DFT results

formula, space group, system, functional, remark, result
BaGaGeSb3, "P21/m, monoclinic", -, optB86b-vdW, doubtful: it includes the strain energy of another functional's geometry, formation energy -0.3 eV atom⁻¹
Y2Sc4AlIn3N10, C2, -, DFT-PBEsol, -, cell volume per atom 12 Å^3/atom
CoPtNi3Al3, "P4mm, tetragonal", "(110)-oriented surface, 4.0 Å film", DFT-r2SCAN, -, work function 4.9 eV
ZrMoN, P4/nmm, "(100) surface, 8.0 Å film", DFT-PBEsol, -, surface formation energy 3.1 J/m^2
CoAgSb2, "P-3m1, trigonal", -, GAM, -, cell volume per atom 21 Å^3/atom
Cd4SSe3, "C2/m, monoclinic", "(010)-oriented surface, 5.9 Å film", PET-OMat-S (machine-learned potential), -, surface formation energy 0.6 J/m^2
Ba3Sr3TiO8, "C2/m, monoclinic", -, WC, -, calculated bandgap 2.5 eV
YCo4Sn2Ge4, "I-42m, tetragonal", "(001)-oriented surface, 12.5 Å film", HSE12s, -, density of states N(E) averaged over approximately EF ± 0.2 eV 0.429 states/eV per atom
TaW3, "Immm, orthorhombic", "(010)-oriented surface, 9.0 Å film", SOGGA, doubtful: it includes the strain energy of another functional's geometry, surface formation energy 3.6 J/m^2
D019 MoCo3, "P63/mmc, hexagonal", "In on the Mo site (In_Mo), 1 in 6", DFT-r2SCAN, -, density of states N(E) averaged over approximately EF ± 0.4 eV 0.814 states/eV per atom; spin polarization near the Fermi level -23.99 %; total spin magnetic moment of the cell 9.496 Bohr magnetons; largest on-site spin moment 0.830 Bohr magnetons
CaAg2SnGe, "Cmcm, orthorhombic", -, LAK, -, density of states N(E) averaged over approximately EF ± 0.4 eV 0.327 states/eV per atom
CdHg2SeO6, "P-1, triclinic", "Cl on the O site (Cl_O) (site 1 of 6), 1 in 24", PBEsol+D3, doubtful: it includes the strain energy of another functional's geometry, energy of substitution 1.0 eV
Ta2Mn, "I4/mmm, tetragonal", -, DFT-PBEsol, without LO-TO splitting, highest Γ-point phonon frequency 260 cm^-1
Ni2AuIn4, -, "(10-11) slab, about 7 Å thick (on the ordered crystal's own axes)", DFT-PBEsol, -, calculated bandgap 0.0 eV
Bi2SSeTe, "Pm, monoclinic", -, HSE06+D3, -, ρ_calc 7.249 g/cm³; mean nearest-neighbor separation 2.864 Å; length of lattice vector a 7.206 Å; unit-cell parameter b 4.168 Å; unit-cell parameter c 10.24 Å; cell angle beta (conventional cell) 102.1 deg
fergusonite LaNbO4, C2/c, "Re substituting for Nb, 1 in 4", vdW-DF-cx, -, calculated highest occupied to lowest unoccupied eigenvalue gap 0.395 eV
HfPd9Sn2, "P4/mmm, tetragonal", "As on the Sn site (As_Sn), 1 in 4", DFT-r2SCAN, -, energy of substitution 1.4 eV
Ti8Ta, "I4/mmm, tetragonal", "(100)-oriented surface, 8.7 Å film", DFT-PBEsol, -, surface formation energy 2.1 J/m^2
TiNbWAl9, "Cm, monoclinic", "neutral Al-site vacancy (V_Al) (next to 8 Al, 3 Ti and 1 W), 36-atom cell", DFT-HSE06, -, density of states N(E) averaged over approximately EF ± 0.4 eV 0.227 states/eV per atom
Cs3K2AuAs2, -, "(11-20) slab, about 9 Å thick (on the ordered crystal's own axes), with Cu for the outermost Au", DFT-HSE06, doubtful: this k-mesh is coarse for a metal, E_vac − E_CBM 1.8 eV
Mg3Y4Ru2, "P2/m, monoclinic", "(110)-oriented surface, 13.6 Å film", DFT-r2SCAN, -, density of states N(E) averaged over approximately EF ± 0.2 eV 0.729 states/eV per atom
BaCaCuO3, "P-1, triclinic", -, HISS, -, density of states N(E) averaged over approximately EF ± 0.4 eV 0.083 states/eV per atom
Ra2ScPtO6, "Fm-3m, cubic", "Ir on the Pt site (Ir_Pt), 1 in 4", DFT-PBEsol, doubtful, spin polarization near the Fermi level 4.86 %; total spin magnetic moment of the cell 3.022 Bohr magnetons
UBi2O6, "P-3m1, trigonal", -, PBEsol+U, -, calculated bandgap 2.3 eV
KVSe2, P63/mmc, "(11-20) surface, 8.7 Å film", WC, "doubtful: the cells may differ in a second way, such as a distortion that only some of them made, so their differences needn't come from the stated change", work function 2.8 eV
Hf2SnSe6, C2/m, "sheet, 2 layers", optB88-vdW, -, cleavage energy 0.4 J/m^2
TiNb2C, P63/mmc, -, vdW-DF, doubtful: it includes the strain energy of another functional's geometry, formation energy -0.3 eV atom⁻¹
gamma-Nb4N3, -, -, PBEsol+SOC, -, density of states N(E) averaged over approximately EF ± 0.4 eV 0.404 states/eV per atom
BeSnPAs, Cc, "neutral As vacancy, 32-atom cell, from the pure elements", PET-OMAD-S (machine-learned potential), -, formation energy 1.8 eV
WTi2O6, C222, "Sc substituting for W, 1 in 4", HSE12s, -, total spin magnetic moment of the cell 5 Bohr magnetons; largest on-site spin moment 0.636 Bohr magnetons
Ru3Co3Ni2Al4, "P2/m, monoclinic", "(100)-oriented surface, 6.1 Å film", DFT-r2SCAN, -, net magnetization 0.5 Bohr magnetons per atom
Rh2Ni3, -, "(0001) film, about 10 Å thick ({111} on the underlying cubic axes), with Co for the outermost Ni", PBEsol+DMFT, -, largest long-lived d-shell local moment in the paramagnetic state 1.369 Bohr magnetons; maximum short-time (τ = 0) d-shell moment 1.830 Bohr magnetons; quasiparticle mass enhancement 3.140